r2SCAN run on delafossite silver aluminate (R3̄m) (remark: or more) finished: electrons' distance to the next band at their edge = 5.00 eV
r2SCAN run on TeO3 (R-3c) (remark: or more) finished: electrons' distance to the next band at their edge = 5.00 eV
r2SCAN run on rhombohedral TlInO₂ (R3̄m) (remark: or more) finished: electrons' distance to the next band at their edge = 5.00 eV